First-principles data

borophosphosilicate glass with a 3:2:14 molar ratio of boron to phosphorus to silicon (model composition Si28B6P4O75), reaction B-O + CH3OH → B-OCH3 + H-O of one molecule with one B-O bond, one 1.37 Å B–O bond chosen for a low transition state, attacked B bonded to 3 O, leaving O bonded to 1 B and 1 Si at 125° to the bond, in the product by r²SCAN+rVV10 (remark: the glass is a bond-switching model) => distance from the attacked B to the leaving O 2.20 Å, distance from the attacked B to the molecule's O 1.36 Å, distance from the molecule's O to the transferred H 3.17 Å, distance from the leaving O to the transferred H 0.97 Å